* Pd5Ag4Zn (P4/mmm): r2SCAN meta-GGA lattice parameter a 2.879 Å, c lattice constant 18.84 Å, mass density 10.94 g/cm3, ⟨d_NN⟩ 2.745 Å, minimum atomic pair distance r_min 2.585 Å
* KTlS₃ (#9), selenium at the sulfur position (Se_S) (next to 2 S), 1/24 substitution: HSE06 hybrid DFT lattice parameter a 7.274 Å, cell parameter along the b axis 10.37 Å, c lattice constant 7.421 Å, ⟨d_NN⟩ (dopant site, 2-fold coordination) 2.225 Å, relative variation of the volume per atom 0.323 %
* orthorhombic zinc germanium nitride, gold at the zinc position (Au_Zn), 1/8 substitution: r2SCAN meta-GGA lattice parameter a 5.463 Å, cell parameter along the b axis 6.524 Å, c lattice constant 5.197 Å, ⟨d_NN⟩ (dopant site, 4-fold coordination) 2.243 Å, relative variation of the volume per atom 2.031 %
* Sc2ZnSnN4 (Pm): r2SCAN meta-GGA lattice parameter a 5.330 Å, cell parameter along the b axis 3.470 Å, c lattice constant 6.028 Å
* ordered CdSe₀.₁₂₅Te₀.₈₇₅ (#160), chlorine at the tellurium position (Cl_Te) (site 5 of 7), with 3.57% chlorine: r2SCAN meta-GGA lattice parameter a 4.602 Å, c lattice constant 90.08 Å, ⟨d_NN⟩ (dopant site, 4-fold coordination) 2.833 Å, relative variation of the volume per atom 0.023 %
* HfW2C2 (R-3m): r2SCAN meta-GGA lattice parameter a 3.093 Å, c lattice constant 22.33 Å
* BaZn2Sb2, (100) film, about 13 Å thick (on the ordered crystal's own axes): DFT (PBEsol) lattice parameter a 5.045 Å, cell parameter along the b axis 10.04 Å, ⟨d_NN⟩ 2.843 Å, thickness between the outermost atoms 10.46 Å
* Ti₁₀Ga₆N (#162), tungsten at the titanium position (W_Ti) (site 2 of 3), 1/20 substitution: r2SCAN meta-GGA lattice parameter a 7.560 Å, c lattice constant 5.237 Å, ⟨d_NN⟩ (dopant site, 8-fold coordination) 2.623 Å, relative variation of the volume per atom -0.494 %
* HfTe, (11-20) surface slab, ~7 Å thick: DFT (PBEsol) lattice parameter a 3.847 Å, cell parameter along the b axis 6.391 Å, ⟨d_NN⟩ 2.820 Å, thickness between the outermost atoms 6.240 Å
* In₂Al₅Sb₇ (#119), silicon at the aluminum position (Si_Al) (site 3 of 3), 1/10 substitution: r2SCAN meta-GGA lattice parameter a 4.453 Å, c lattice constant 43.76 Å, ⟨d_NN⟩ (dopant site, 4-fold coordination) 2.658 Å, relative variation of the volume per atom -0.018 %
* Ti2Sn (P63/mmc), Bi substituting for Sn, 1 in 12: r2SCAN meta-GGA lattice parameter a 4.741 Å, c lattice constant 5.622 Å, ⟨d_NN⟩ (dopant site, 11-fold coordination) 2.962 Å, relative variation of the volume per atom 0.515 %
* Zr₃ZnIn₂ (#123): r2SCAN meta-GGA lattice parameter a 3.114 Å, c lattice constant 12.82 Å
* Ga₄AlAs₃Sb₂ (#160): r2SCAN meta-GGA lattice parameter a 4.153 Å, c lattice constant 50.82 Å, mass density 5.082 g/cm3, ⟨d_NN⟩ 2.504 Å, minimum atomic pair distance r_min 2.456 Å
* Nb₄AlGeC₂ (#187): r2SCAN meta-GGA lattice parameter a 3.174 Å, c lattice constant 13.26 Å
* NbW₃S₇Se (#156), phosphorus at the sulfur position (P_S) (site 6 of 7), 1/21 substitution: r2SCAN+D3(BJ) lattice parameter a 3.232 Å, c lattice constant 24.56 Å, ⟨d_NN⟩ (dopant site, 3-fold coordination) 2.416 Å, relative variation of the volume per atom -0.132 %
* DyCu₄In (#216), cadmium at the indium position (Cd_In), 1/4 substitution: DFT (PBEsol) lattice parameter a 7.123 Å, ⟨d_NN⟩ (dopant site, 16-fold coordination) 2.975 Å, relative variation of the volume per atom -0.225 %